Calculated properties

According to r2SCAN+rVV10, a free-standing (001) film of 6 cation layers cut from polar orthorhombic (Pca21) ZrO2 (polar axis c, at +3% biaxial strain, bare, faces named by its polarization as cut) (remark: not checked against measurements; the film left that phase as it relaxed, and what it became depends on the search; the k-mesh can miss a band edge) has an IP of the P+ surface of 7.60 eV, an ionisation energy I of the surface with negative bound charge of 7.61 eV, a P+ surface electron affinity of 3.65 eV, an electron affinity of the negative polar surface of 3.66 eV and a computed bandgap energy (counting any surface states) of 3.95 eV.
According to rev-vdW-DF2, HfI$_{4}$(ads) on clean Ru(0001) (intact molecule, surface coverage 0.99 nm^-2) (remark: partly dissociated, with a bond stretched by over 18%) has a closest bonding distance of adsorbate Hf to surface Ru of 2.44 Å.
At the G₀W₀@r2SCAN + r2SCAN relaxation energies level, the Cl$_\text{i}$ defect in tetragonal magnesium difluoride (remark: a lower state may be missing; the host's gap may be too narrow; not converged with the cell's size; not checked against measurements) shows a charge-state transition level (+/-) referenced to the VBM of 4.73 eV.
At the PBEsol on rescaled r2SCAN geometries level, a free-standing 0.43 nm thick (100) film of NiAl in Pm-3m (3 atomic layers, both faces Al-terminated, 300 K, current along [011]) (remark: not checked against measurements) shows a ballistic-limit G/W (chemical potential shift Δμ = -0.2 eV) of 7.09 G₀/nm, a ballistic-limit G/W (chemical potential shift Δμ = -0.1 eV) of 7.96 G₀/nm, a ballistic-limit G/W (chemical potential shift Δμ = +0.1 eV) of 8.66 G₀/nm and a ballistic-limit G/W (chemical potential shift Δμ = +0.2 eV) of 8.72 G₀/nm.
At the DFT-PBEsol level, the 180° domain wall on (31-40) in wurtzite GaN (an IDB* with a kink every 3½ cells, whose step moves those kinks, at +3% biaxial strain across the polar axis) (remark: not checked against measurements) shows a domain-wall energy of 293.8 mJ/m², a barrier to domain-wall propagation by one step, whole wall moving together of 117.9 mJ/m² and a polarisation difference between the two domains separated by the wall of 246.4 μC/cm².
According to ωB97M-V//ωB97X-D3(BJ), the gas-phase dissociative electron attachment e⁻ + NEt3 → CH3CHN(CH2CH3)2⁻ + H (parent molecule: triethylamine) (remark: not checked against measurements) has a reaction threshold energy from thermochemistry at 0 K of 4.05 eV.
At the r2SCAN+rVV10 level, sub-stoichiometric tetragonal Hf$_{0.5}$Zr$_{0.5}$O$_{2}$ (P42/nmc) with 4.69% uncompensated vacancies on O sites (zero stress, one Hf$_{16}$Zr$_{16}$O$_{61}$ special quasirandom structure (SQS)) shows a mass density ρ of 8.308 g/cc and an ω$_{eff}$ of the polar phonons of 184 1/cm.
According to r2SCAN+rVV10, the reaction O-H* + Hf(NMe2)4 → O-Hf(NMe2)3* + HNMe2 (Hf(NMe2)4 = tetrakis(dimethylamido)hafnium) at a full inhibitor layer of acetylacetone (enol) (bound by Hacac + OH* → C5H7O2* + H2O; 2.8 per nm²), less one molecule per cell, on Cu2O(100) with 5.6 bridging OH per nm² (a model of copper's native oxide) (1.43 nm² cell) has a transition-state Bader charge of the reacting N atom of -1.24 e.
According to r2SCAN on r2SCAN+rVV10 geometries, a free-standing HfO$_{2}$ slab (parent phase: polar orthorhombic Pca21, orientation: (101), cation layers: 8) (polar axis [001], HCl-covered surfaces (1 HCl/36 Å² each)) (remark: not checked against measurements; it may have no barrier to the lower form; sensitive to the arrangement of H; only metastable) has an electron potential energy in vacuum outside the positive polar surface minus that outside the negative one of -2.31 eV.
At the HSE06 on r2SCAN geometries level, an O atom (bonded to 4 In; 2.87 Å from the defect) at an O vacancy holding two H (charge 0; as two H on metals; the missing O was bonded to 3 In; nearest metals In at 1.7 Å, In at 2.3 Å, In at 2.3 Å, In at 3.1 Å and In at 3.6 Å) in amorphous In-Ga-Zn oxide (In:Ga:Zn = 10:1:1) (remark: such values missed their lab check; a learned potential made the glass) shows a ¹⁷O quadrupolar coupling constant C_Q of 2.48 MHz.
According to B2GP-PLYP-D3(BJ)//ωB97X-D3(BJ), formation of the NH$_{2}$⁺ fragment ion via e⁻ + Se(NH$_{2}$) → Se + NH$_{2}$⁺ + 2e⁻ in the gas phase (remark: not checked against measurements) has a reaction threshold energy from thermochemistry at 0 K of 13.76 eV.
At the harmonic transition-state theory on rev-vdW-DF2 level, the H-transfer step from adsorbed CH$_{3}$CH(C)NCHC to the Ni(111) surface, CH$_{3}$CH(C)NCHC* → CH$_{3}$C(C)NCHC* + H* (remark: this method missed its lab check on barriers) shows a log10 of the forward rate coefficient in s⁻¹ at 200 °C of 8.9, a log10 of the forward rate coefficient in s⁻¹ at 300 °C of 9.7, a log10 of the forward rate coefficient in s⁻¹ at 400 °C of 10.3 and a log10 of the reverse rate constant in s⁻¹ at 300 °C, per site at unit coverages of 3.6.